DFT results

Task: estimate the r2SCAN result for an O atom (neighbours Ga at 1.82 Å (which has 4 O), Zn at 1.97 Å (3 O), In at 2.09 Å (5 O); 2.41 Å from the defect) at an O vacancy (charge 0; the missing O was bonded to 1 In, 1 Ga and 1 Zn; nearest metals Zn at 1.7 Å, Ga at 1.7 Å, In at 2.5 Å, Ga at 2.6 Å and In at 2.9 Å) in amorphous InGaZnO4 (remark: such values missed their lab check; a learned potential made the glass; includes a lasting rearrangement of the glass).
Answer: ¹⁷O quadrupole coupling constant (C_Q) 5.48 MHz and electric field gradient asymmetry parameter 0.37